According to GGA-PBEsol, rhombohedral lithium niobate(11-20) surface [R3c] (slab thickness = 10.3 Å) has an IP of 7.0 eV. According to PET-OMAD-S (machine-learned potential), a neutral Sn vacancy (site 3 of 4) in Si3GeSn2 [P1] (24-atom cell, from the pure elements) has an energy of formation of 2.0 eV. According to LAK, Sc6YGaN8 [P-1] (remark: doubtful: it includes the strain energy of another functional's geometry) has a formation energy of -1.8 eV per atom. According to GGA-PBEsol, NbSi3C4(11-20) surface [R3m] (slab thickness = 6.3 Å) has an electron affinity (EA) of 4.3 eV. At the PBE+D3(BJ) level, the Cd_In defect (site 4 of 4) in In2GaP2As [P3m1] (1 out of 12) shows a calculated electronic gap between occupied and empty levels of 0.000 eV. According to MACE-MPA-0 (machine-learned potential), SnSi [Imm2] has a formation energy of 0.2 eV per atom. According to B3LYP, In2AlP2As [P3m1] (+1.5% biaxial strain in the (0001) plane, indexed on the ordered cell) has a calculated largest spacing between adjacent energy levels near the Fermi level of 1.787 eV and a calculated electronic gap between occupied and empty levels of 1.787 eV. According to LDA, a 2D sheet of CrPCl [P3m1] (2-layer) (remark: doubtful) has a work function of 6.0 eV.